compound & symmetry & experiment & theory & E$_{f}$ [eV atom⁻¹] \\
\hline
RuSr$_{2}$BaO$_{6}$ & P2$_{1}$ & - & DFT-r2SCAN & -2.3 \\
Pt$_{3}$Sc$_{4}$Si$_{2}$ & P$\bar{6}$2m & - & DFT-r2SCAN & -1.1 \\
BiCe₄O₄Cl & Cmmm, orthorhombic & - & r2SCAN+rVV10 & -3.1 \\
PtZr & Pnma & PtZr (Cmcm): formation enthalpy -190 kJ/mol, or -0.99 eV/atom & DFT-r2SCAN & -1.2 \\
Be$_{3}$Ru$_{4}$V & Im$\bar{3}$m & - & DFT (LDA) & -0.2 \\
Mo$_{8}$P$_{5}$ & Pm & - & DFT-PBE & -0.5 \\
SrCs$_{3}$F$_{5}$ & Amm2 & - & DFT-r2SCAN & -3.3 \\
Pd$_{6}$Cs$_{3}$S$_{8}$ & Amm2 & - & DFT-r2SCAN & -0.8 \\
Mg3Fe2SnS8 & R-3m & - & DFT-r2SCAN & -1.0 \\
CuCaAs & P6$_{3}$/mmc & - & r2SCAN+rVV10 & -0.9 \\
LiOs2P2 & I4/mmm & - & DFT-PBE & -0.4 \\
CsF & P63/mmc & CsF (NaCl type, Fm-3m): formation enthalpy -565.3 kJ/mol, or -2.929 eV/atom (298 K) & r2SCANh & -2.9 \\